Calculated properties

crystal  space group  system  method  remark  formation energy [eV/atom]
Sn3S2Se4  -  two-dimensional structure  PBE+D3  doubtful: it includes the strain energy of another functional's geometry  -0.32
SnSi4GeC6  Cm  -  SCAN  doubtful: it includes the strain energy of another functional's geometry  0.06
EuGaAl2As  P3m1  -  MACE-MPA-0 (machine-learned potential)  -  -0.43
Hf4AuZn  C2/m  -  optB88-vdW  doubtful: it includes the strain energy of another functional's geometry  -0.33
TiHf2NbC4  C2/m  -  r2SCAN  doubtful: it includes the strain energy of another functional's geometry  -1.00
Be2GaTi3  P-3m1  -  PBEsol  -  -0.22
GeSiCSn  P3m1  -  SevenNet-0 (machine-learned potential)  -  0.41
Sr2HfZrO6  I4/m  -  PBE  -  -3.29